First-principles data

amorphous indium gallium zinc oxide with an atomic ratio of In:Ga:Zn = 2:1:2, H on metal at an O vacancy holding one H (charge -1; with two electrons trapped on metals); HSE06 on r2SCAN geometries (remark: such values missed their lab check, which had only other elements; a learned potential made the glass; most sites may ionize in a larger cell; some sites aren't minima in HSE06; some sites include a lasting rearrangement of the glass; most sites are probably less stable than at charge +1); ²H quadrupole coupling e²qQ/h (C_Q), average magnitude over 25 sites 0.064 MHz; min abs(C_Q) for ²H over 25 sites 0.032 MHz; unsigned quadrupolar coupling C_Q of the ²H nucleus, greatest value among 25 sites 0.102 MHz; ²H NQCC (C_Q) magnitude scatter (1σ, N = 25 sites) 0.019 MHz; ⟨abs(C_Q)⟩ of ²H over 4 sites bonded to 1 Ga and 1 Zn 0.079 MHz; magnitude of the ²H quadrupole coupling constant C_Q (e²qQ/h), mean of 5 sites bonded to 2 In 0.059 MHz
the reaction Si3H8* → SiH3SiHSiH3* + H* on Si-terminated HfSi(210) (axes b < c < a); rev-vdW-DF2 (remark: not checked against measurements; an adsorbate has partly split); reaction energy at infinite separation of the adsorbed species -0.06 eV